DFT results

According to transition-state theory on HSE06-D3(BJ)//r²SCAN+rVV10, the reaction SiF4(g) → SiF3* + F* (dissociative adsorption) at the two atoms of one dimer (bare Si and bare Si) on 2×1-reconstructed Si(001) with all other surface sites terminated by H (simulation box cross-sectional area: 2.36 nm2) (remark: r2SCAN+rVV10 missed its lab check on barriers) has a log10 of the rate of crossing the barrier in s⁻¹ (from the gas at 1 Torr, per free site, 400 °C) of 1.5, a log10 of the rate of crossing the barrier in s⁻¹ (from the gas at 1 Torr, per free site, 600 °C) of 1.7, a log10 of the rate of crossing the barrier in s⁻¹ (from the gas at 1 Torr, per free site, 800 °C) of 1.9, a log10 of the rate of crossing the barrier in s⁻¹ (from the gas at 1 Torr, per free site, 1000 °C) of 2.1, a log10 of the rate constant of crossing the barrier in s⁻¹ (from the adsorbed state, 400 °C) of 9.5 and a log10 of the rate constant of crossing the barrier in s⁻¹ (from the adsorbed state, 600 °C) of 10.1. At the transition-state theory on HSE06-D3(BJ)//r²SCAN+rVV10 with a ωB97M-V cluster correction level, the etch step (*O)3Si(CH3) + H2O(g) → (*O)3Si(OH) + CH4(g) (H2O replacing CH3) on amorphous SiO2 with 4.1 Si-CH3 per nm² (at the Si that starts bonded to O at 1.62, O at 1.64, O at 1.67 and C at 1.85 Å, whose 1.85 Å bond breaks, 1.45 nm² cell) (remark: r2SCAN+rVV10 missed its lab check on barriers; may include the release of crowding strain; one patch of a glass that a learned potential made; one site of one small amorphous model) shows a log10 of the rate of crossing the barrier in s⁻¹ (from the gas at 1 Torr, per free site, 25 °C) of -29.3, a log10 of the rate of crossing the barrier in s⁻¹ (from the gas at 1 Torr, per free site, 250 °C) of -15.9, a log10 of the rate of crossing the barrier in s⁻¹ (from the gas at 1 Torr, per free site, 600 °C) of -8.6, a log10 of the rate constant of crossing the barrier in s⁻¹ (from the adsorbed state, 25 °C) of -24.9, a log10 of the rate constant of crossing the barrier in s⁻¹ (from the adsorbed state, 250 °C) of -9.6 and a log10 of the rate constant of crossing the barrier in s⁻¹ (from the adsorbed state, 600 °C) of -1.4.